Computed values

1. Ti3GaCN (P-3m1): OFR2 density of states within about 0.4 eV of the Fermi level 0.407 states/eV per atom